DFT results

ordered InP0.75As0.25 (P3m1, trigonal), +2.4% strain applied along the [0001] axis by DD-RSH-CAM -> calculated lowest direct band-gap energy E_dir 0.843 eV
ordered ZrTa0.5Nb0.5O4F (P2, monoclinic) by SevenNet-l3i5 (machine-learned potential) -> E_f -3.04 eV atom⁻¹
CdAl4As4Te (R3m, rhombohedral) by GGA-PBEsol -> elastic-constant Debye temperature T_D 305.0 K
Ag2BiGaO4 (P-3m1, trigonal) by GGA-PBEsol -> hole conductivity effective mass (directional harmonic mean) 1.630 m_e, G_VRH 25.05 GPa, modulus of elasticity (Hill average) 69.83 GPa, elastic constant C11 122.7 GPa, elastic constant C12 71.90 GPa
La2Ni3P4 (P-4m2, tetragonal) by LAK (remark: doubtful: it includes the strain energy of another functional's geometry) -> E_f -0.99 eV atom⁻¹
Hg4Zn3Se2Te5 (R3m, rhombohedral), (11-20) biaxial strain, ε = +0.8% by r²SCAN -> length of lattice vector a 4.440 Å, unit cell dimension c 76.88 Å, calculated density 6.865 g/cc, mean nearest-neighbor separation 2.664 Å, minimum first-shell distance around Te 2.648 Å, distance from tellurium to the furthest atom in its first coordination sphere 2.842 Å
TiNi2Cu (I-4m2, tetragonal) by r2SCAN+rVV10 -> E_f -0.34 eV atom⁻¹
B4AsP3 (Cm, monoclinic) by r²SCAN -> average distance d_avg from P to the 4 nearest atoms 1.977 Å, average distance d_avg from As to the 4 nearest atoms 2.036 Å
MgHgZnS3 (Imm2, orthorhombic) by r²SCAN -> mean atomic volume 22.6 Å3/atom
YCuGa5 (P4/mmm, tetragonal) by r²SCAN -> phonon-induced electrical resistivity parallel to the basal plane at 300 K 18.71 uOhm cm, phonon-limited electrical resistivity ρ_c at 300 K 27.12 uOhm cm, e-ph coupling constant 0.759, 300 K electron mean free path 5.810 nm
BaAuZn2Ga (Imm2, orthorhombic), under an applied pressure of 2 GPa by r²SCAN -> density of states N(E) averaged over approximately E_F ± 0.2 eV 0.451 states/eV per atom
ordered K0.5Rb0.5TlO (Cm, monoclinic), (010) biaxial strain, ε = -0.8% by r²SCAN -> min. optical phonon freq. at Γ (imag. as negative) 52.04 cm⁻¹, direction-averaged optical dielectric constant 4.571, n_avg (long-wavelength limit, mean over directions) 2.138
CdGa4P4Se (R3m, rhombohedral), +1% strain applied along the [0001] axis by optB88-vdW -> calculated band-gap energy 1.00 eV
Fe3Ge (Pm-3m), -1.6% biaxial strain in the (001) plane by HSE06 (remark: without LO-TO splitting) -> maximum zone-center phonon frequency (no LO-TO splitting) 295 cm⁻¹
HgCd3SeTe3 (R3m) by SevenNet-0 (machine-learned potential) -> elastic constant C44 8.39 GPa, Poisson's ratio from the Hill-averaged bulk and shear moduli 0.374, speed of sound (longitudinal, polycrystalline) 2.859 km/s, aggregate shear-wave velocity V_S 1.281 km/s, elastic-constant Debye temperature T_D 131.4 K
BaNi2Si2N (I4/mmm, tetragonal) by MACE-MPA-0 (machine-learned potential) -> mean atomic volume 16.0 Å3/atom